DFT results

baddeleyite-type HfO2, complex of substitutional Nb on the Hf site and a Hf vacancy, charge -3 | r²SCAN (remark: such values missed their lab check, which had only other elements) | initial-state Hf 4f binding-energy shift from the perfect crystal (one atom 3.3 Å from the defect's centre): -0.48 eV | initial-state Hf 4f binding-energy shift from the perfect crystal (one atom 3.6 Å from the defect's centre): -0.90 eV | initial-state Hf 4f binding-energy shift from the perfect crystal (one atom 4.3 Å from the defect's centre): -0.86 eV | initial-state Hf 4f binding-energy shift from the perfect crystal (one atom 4.5 Å from the defect's centre): -0.62 eV